Calculations on the Alᵢ defect in elemental silicon (charge +2, spin 1/2, about Td symmetry, nucleus: Si with 4 Si at 2.35 to 2.36 Å, 8.18 Å from the atom with the most spin, mean of 12 alike) with hybrid DFT (HSE06) (remark: the isotropic part lacks core polarization) yield a smallest-magnitude principal value of the ²⁹Si hyperfine tensor of -2.19 MHz, a ²⁹Si principal hyperfine coupling constant (intermediate in magnitude) of -2.42 MHz and a largest-magnitude principal value of the ²⁹Si hyperfine tensor of -2.76 MHz.